DFT results

Within ωB97M(2)//PBE0-D3(BJ), the gas-phase reaction ZnCl(NEtMe) → ZnCl(NHMe) + C2H4 (remark: not checked against measurements) is found to have a one-step enthalpy of the transition state relative to the reactants at 298 K of 274.7 kJ mol⁻¹. a shorted capacitor of wurtzite Al0.67Sc0.33N (0001) on Ti-ended TiN(111) and under Ru(0001) (8 cation planes thick, ordered alloy with zigzag chains of the rarer cation, rock-salt TiN and hcp Ru strained to fit the film, abrupt single-domain model, polarized away from the top interface) was studied in r2SCAN+rVV10 (remark: not checked against measurements; the bottom electrode is strained by up to 5.6%), where its out-of-plane polarization Pz of the film's central structure, evaluated at zero field with the nonpolar layered hexagonal phase as the reference equals 107.3 μC cm⁻², its electric displacement at the centre of the film equals 107.6 μC cm⁻² and its out-of-plane strain εzz in the middle of the film (vs. bulk at the same in-plane lattice constants) equals 0.2 %. Within r2SCAN-D4//ωB97X-D3(BJ), the ZrF⁻ + O dissociation channel of electron attachment to an isolated ZrOF molecule (remark: not checked against measurements) is found to have a thermodynamic energy threshold E_thr at 0 K of 7.02 eV. Within HSE06 on r2SCAN geometries, an In atom (bonded to 5 O; 2.85 Å from the defect) at interstitial H (charge +1; as a hydroxyl; nearest metals Zn at 2.5 Å, In at 2.6 Å, In at 2.9 Å, In at 3.1 Å and Ga at 3.2 Å) in amorphous In-Ga-Zn oxide (In:Ga:Zn = 4:2:3) (remark: such values missed their lab check, which had only other elements; a learned potential made the glass) is found to have a C_Q(¹¹⁵In) of -104 MHz. Within ωB97X-D3(BJ), gaseous WO2F2⁺ (doublet, cation of: difluorodioxotungsten) is found to have an angle O-W-O of 98 °. Within r2SCAN on HSE06 geometries, a H interstitial next to a substitutional Al impurity at the Si site (H_{i}–Al_{Si}) in alpha-quartz SiO2 [P3_221] (charge -1, spin 1/2, about C1 symmetry, nucleus: Si with 4 O at 1.57 to 1.63 Å, 3.52 Å from the atom with the most spin) (remark: this charge is never the stable one) is found to have a Voronoi spin population of the atom of 0.004 electrons. An In atom (bonded to 5 O; to 4 O without the defect; 3.53 Å from the defect) at an O vacancy holding one H (charge +1; as H on metal; the missing O was bonded to 3 In and 1 Zn; nearest metals Zn at 1.9 Å, In at 2.2 Å, In at 2.4 Å, In at 2.6 Å and In at 3.5 Å) in amorphous 2:1:1 indium-gallium-zinc oxide was studied in HSE06 on r2SCAN geometries (remark: such values missed their lab check, which had only other elements; a learned potential made the glass), where its C_Q(¹¹⁵In) equals 275 MHz. Y3GaC [Pm-3m] (r2SCAN structure) was studied in HSE06 + Boltzmann transport with a constant relaxation time (remark: the same calculation in r2SCAN missed its lab check on Hall coefficients for a constant mean free path; its Fermi surface is small, so slight doping could change this greatly), where its ordinary Hall effect (OHE) coefficient at 295 K (weak field, negative for electrons) equals -260 ×10⁻¹⁰ m³/C. N on O's site in amorphous InGaZnO4 (cooled at 270 K/ps) (at an O site originally bonded to Ga at 1.88 Å, In at 2.08 Å, Zn at 2.28 Å, In at 2.36 Å) was studied in r²SCAN (remark: a learned potential made the glass; not checked against measurements, and a related check on crystals missed; a single hole may be bound too weakly; one site in one model; includes a lasting rearrangement of the glass), where its effective electron correlation energy (U) equals 0.31 eV. Within r2SCAN-D4//ωB97X-D3(BJ), the gas-phase dissociation Mo(NMe2)4 → Mo(NMe2)3 + NMe2 (remark: not checked against measurements) is found to have a ΔE_diss(0 K) of 2.73 eV. RhCl(PF3)2* → RhCl(PF3)* + PF3* on Rh(111) precovered with 10.2 Si atoms/nm² (1.57 nm² cell) was studied in harmonic transition-state theory on RPBE//rev-vdW-DF2 (remark: an adsorbed state may be short-lived; it may split as it lands; the surface itself rearranges; only an estimate, as no saddle converged; may be too fast, as any rise to the separated fragments isn't counted), where its decadic logarithm of the forward rate coefficient in s⁻¹ at 200 °C equals 4.3, its decadic logarithm of the forward rate coefficient in s⁻¹ at 300 °C equals 5.7 and its decadic logarithm of the forward rate coefficient in s⁻¹ at 400 °C equals 6.6. the CHCHCHCHC* → CHCHCHC* + CH* step on ruthenium/silicon-terminated CsCl-type RuSi(110) was studied in RPBE//rev-vdW-DF2 (remark: not checked against measurements; the surface itself rearranges), where its energy change of the surface reaction, each species adsorbed on its own equals 1.12 eV. An O atom (bonded to 2 Ga and 1 Zn; to 1 In, 2 Ga and 1 Zn without the defect; 1.92 Å from the defect) at an O vacancy (charge 0; the missing O was bonded to 1 In and 3 Ga; nearest metals In at 1.8 Å, Ga at 2.0 Å, Ga at 2.3 Å, Ga at 2.3 Å and Zn at 3.5 Å) in amorphous 2:3:1 indium-gallium-zinc oxide was studied in HSE06 on r2SCAN geometries (remark: such values missed their lab check; a learned potential made the glass), where its electric quadrupole coupling constant C_Q of the O-17 nucleus equals 5.23 MHz. Within r²SCAN, cation-deficient wurtzite ZnO with 6.25% of cation sites vacant to compensate La on 12.5% of cation sites (stress-free, one quasi-random Zn39La6O48 cell) (remark: not checked against measurements) is found to have an a of 3.300 Å and a cell parameter c of 5.283 Å. Within rev-vdW-DF2, Ru(CH3C(O)CC(CH3)O)(acac) adsorbed on Al-terminated RuAl(100) (acac: acetylacetonate) is found to have an adsorbate net charge from Bader charge analysis of -4.17 e, a work function shift on adsorption at 1 adsorbate per 1.61 nm² of 0.10 eV and a highest harmonic vibrational frequency of the adsorbate of 3068 1/cm. gaseous MoO2(OMe)2 (name: dimethoxodioxomolybdenum) was studied in B2GP-PLYP-D3(BJ)//ωB97X-D3(BJ) (remark: not checked against measurements), where its IP_ad equals 10.30 eV, its vertical EA equals -0.36 eV, its electron affinity (adiabatic) equals 1.09 eV and its vertical detachment energy (VDE) of the anion equals 1.84 eV. Within LAK, Lu3Pd4 [R-3] (r2SCAN structure) is found to have a specific Sharvin conductance, (0001) plane of 0.320 ×10¹⁵ S/m², a specific Sharvin conductance, (10-10) plane of 0.339 ×10¹⁵ S/m², a specific Sharvin conductance, (11-20) plane of 0.343 ×10¹⁵ S/m² and a specific Sharvin conductance, (10-11) plane of 0.328 ×10¹⁵ S/m². the gas-phase reaction Si2H6 → 2 SiH3 was studied in rev-vdW-DF2//PBE0-D3(BJ) (remark: not checked against measurements), where its molar reaction enthalpy at 298 K equals 301.1 kJ mol⁻¹. the gas-phase reaction GaH3(py) → GaH3 + pyridine (py: pyridine) was studied in ωB97M(2)//PBE0-D3(BJ) (remark: this method missed its lab check), where its bond dissociation enthalpy (BDE) at 298 K equals 96.6 kJ mol⁻¹. Within HSE06 on r2SCAN+rVV10 geometries, a rhombohedral-stacked MoSe2 bilayer in the AbA BcB configuration (sites lettered from the bottom, anions in capitals, in an applied vertical field D/ε0, positive upward, atoms held fixed) (remark: not checked against measurements) is found to have a calculated band gap under an applied electric field of -2 V/nm of 1.682 eV, a calculated band gap under an applied electric field of 0 V/nm of 1.753 eV and a calculated band gap under an applied electric field of 2 V/nm of 1.631 eV. an orthorhombic (Pca2_1) Hf0.5Zr0.5O2(001) ferroelectric capacitor with Ti-terminated TiC(111) electrodes at zero bias (8 cation planes thick, ordered alloy, rock-salt TiC strained to fit the film, abrupt single-domain model, polarization counted from cubic fluorite, at the interface that the polarization points away from) was studied in r2SCAN+rVV10 (remark: not checked against measurements; the film became distorted at an interface), where its areal density of Zr(film)–Ti(electrode) contacts equals 12.6 per nm², its shortest Zr(film)–Ti(electrode) distance equals 2.99 Å and its avg. contact length, film Zr to electrode Ti equals 3.47 Å. A substitutional Au impurity at the Ga site (Au_{Ga}) in monoclinic Ga2O3 (octahedral Ga site, charge +2, no free-carrier scattering, 1e20 defects/cm³, averaged over directions) was studied in r2SCAN + T-matrix and Boltzmann transport (remark: this method missed its lab check on dopants that give free carriers; the defect's scattering is probably a little low; probably a little high, from the phonon mesh), where its decrease in the lattice contribution to the thermal conductivity at room temperature equals 16 % and its added lattice thermal resistivity Δ(1/κL) at room temperature equals 11 m K/kW. Within rev-vdW-DF2, CH2C(O)CHC(CH)O adsorbed on Ru(0001) precovered with 3.9 CO per nm² (1.02 nm² cell) (remark: this method missed its lab check on clean surfaces) is found to have an energy of formation from CH4(g), H2O(g) and H2(g) of 4.83 eV and an adsorption energy difference from the bare surface (positive if weaker) of 0.14 eV. the gas-phase reaction Ge(iBu)4 → Ge(iBu)3 + iBu was studied in a collision-limit estimate on PBE0-D3(BJ) (remark: not checked against measurements), where its upper bound on log10(k∞/s⁻¹) at 200 °C equals -12.2, its upper bound on log10(k∞/s⁻¹) at 300 °C equals -6.1 and its upper bound on log10(k∞/s⁻¹) at 400 °C equals -1.9. Within rev-vdW-DF2, CHCHC* dissociation into CHC* and CH* on the Co/Si-terminated CoSi(100) surface is found to have a length of the breaking C-C bond at the TS of 1.90 Å, a ν_imag of the transition state (magnitude, slab frozen) of 434 1/cm, a q_ads(TS), net Bader charge of -1.83 e and a ZPE correction to Ea,fwd of -0.08 eV. monoclinic (P21/c) ZrO2 with Ce on 6.25% of cation sites, the dopants filling adjacent cation planes in turn, normal to the polar phase's b axis (stress-free, Zr30Ce2O64 cell) was studied in GGA-PBEsol (remark: not checked against measurements), where its relative energy (polar Pca2_1 phase = 0) equals -40.0 meV per formula unit. An N atom (in N2, which has no bond to the surface; bonded to N; one of 2 alike) of reacted N2O (split into N2 (with no bond to the surface) and O (on Si)) on H-terminated Si(100)-(2×1) (one H per dimer atom) (coverage 0.85 per nm²) was studied in HSE06 ΔSCF on r2SCAN+rVV10 geometries (remark: not checked against measurements; other products may be lower; less sure, as electrons probably drifted into a level that the hole pulls down; a charge-transfer final state, so the main line may lie higher), where its N 1s binding energy shift relative to N bonded to N in gas-phase N2O equals -2.26 eV. Within HSE, Mg on Sc's site in ScAl7N8 [Cm] (an ordered alloy) (remark: a further charge may be stable; not checked against measurements) is found to have a maximum stable charge state, q_max of 0.00 e and a lowest charge state that is stable of -1 e. nitrogen substituting for oxygen in amorphous indium zinc oxide with In:Zn = 5:1 (at an O site originally bonded to Zn at 1.93 Å, In at 2.10 Å, In at 2.14 Å) was studied in HSE (remark: a learned potential made the glass; not checked against measurements, and a related check on crystals missed; one site in one model), where its energy of reaction of ½N2 with the oxygen vacancy of charge 0 to give a filled site of charge -1 (Fermi level at the bottom of the conduction band, negative if energetically favourable) equals 1.31 eV and its energy of reaction of ½N2 with the oxygen vacancy of charge +2 to give a filled site of charge -1 (Fermi level at the bottom of the conduction band, negative if energetically favourable) equals 2.75 eV. Within GGA-PBEsol, interstitial O in a Ti3AlC(001)/a-HfO2/Ti3AlC(001) stack (1.8 Å from the electrode's outer plane at interface 2, 7.2×10¹³ per cm²) (remark: one site in one model) is found to have a defect-induced gain in Bader electrons of the electrode of -0.88 and a Bader charge of the O atom of -1.49 e. AlH2Cl adsorbed on the Ir (111) facet was studied in optB88-vdW//rev-vdW-DF2 (remark: the same calculation in rev-vdW-DF2 missed its lab check on binding energies; a bond is so stretched that an adsorbate may be little more than its pieces), where its ΔG_ads (harmonic approximation, 200 °C, 10 Pa) equals -2.67 eV, its ΔG_ads (harmonic approximation, 300 °C, 10 Pa) equals -2.42 eV and its ΔG_ads (harmonic approximation, 400 °C, 10 Pa) equals -2.17 eV. Within DD-r2SCAN, a C vacancy next to a substitutional P impurity at the Si site (V_{C}–P_{Si}) in 4H-SiC (in its lowest form at each charge) (remark: not checked against measurements) is found to have a lowest principal value of the elastic dipole tensor for q = -1, EF = E_VBM (positive = expansive) of -22.8 eV, a second-largest principal value of the elastic dipole tensor Pij at q = -1 with the Fermi level at the valence band edge (positive sign for expansion) of 3.7 eV and a most positive principal value of the elastic dipole tensor for charge state -1, Fermi level pinned at the VBM (positive for an expansive defect) of 10.2 eV.